Simulation summary

r²SCAN+D4 predicts that AsCl3 (space group P212121) has a ρ of 2.65 g cm⁻³ and a formation energy ΔEcp relative to the most competing phases of -167 meV atom⁻¹.